{"formula": "low-density amorphous structure of InGaZnO4 at 4.75 grams per cubic centimetre", "case": "O atom (bonded to 2 In, 1 Ga and 1 Zn at 1.92 to 2.36 Å), defect-free, melt-quenched sample 3", "xc": "r2SCAN", "remark": "such values missed their lab check; a learned potential made the glass", "quadrupole coupling C_Q of ¹⁷O [MHz]": 3.44, "field-gradient asymmetry η": 0.58}